## GeLi$_2$Te$_4$Zn in I-42m
DFT (r2SCAN) results
remark: doubtful
harmonic average of the effective mass of holes over crystal directions: 0.363 m0